First-principles data

## YCu₂Al₅ in Immm
r²SCAN results
lowest antisite pair formation energy: 0.84 eV

## CdGaSbTe in R3m
r2SCAN+rVV10 results
lowest antisite pair formation energy: 0.38 eV

## Ta₃Si₄ in I4/mmm, elements: metals
r²SCAN results
lowest antisite pair formation energy: 2.16 eV

## Mg2ZnTe3 in Cc
r²SCAN results
lowest antisite pair formation energy: 0.01 eV

## WIr₂ in Cmcm, elements: metals
r²SCAN results
lowest antisite pair formation energy: 0.90 eV

## FeBi in P6₃/mmc
r²SCAN results
lowest antisite pair formation energy: 1.27 eV

## Tb₂Pt₉Ge₃ in C2/c
r²SCAN results
lowest antisite pair formation energy: 1.07 eV

## Ca₂ZnP₂ in Cmc2₁
r²SCAN results
lowest antisite pair formation energy: 2.48 eV